Simulation summary

HgZn3Te4 [Amm2], -1% uniaxial strain along [010] / DFT-PBEsol / cell length a: 4.370 Å / length of lattice vector b: 8.655 Å / lattice constant c: 12.44 Å / density: 6.403 g/cm^3 / nearest-neighbor distance averaged over all atoms: 2.648 Å / shortest Hg–neighbor distance in the first coordination shell: 2.771 Å
InSbSe2Te, sheet / optB86b-vdW (remark: doubtful) / ionization potential (IP): 5.76 eV